DFT results

CrIrPt2 (P4/mmm) by r2SCAN => magnitude of the Cr spin magnetic moment with spin-orbit coupling 2.87 μ_B, magnitude of the Ir spin magnetic moment with spin-orbit coupling 0.26 μ_B, total spin magnetic moment with spin-orbit coupling 2.55 μB per formula unit
AuCrGeSe3 (Cmcm) by r2SCAN => magnitude of the Cr spin magnetic moment with spin-orbit coupling 2.93 μ_B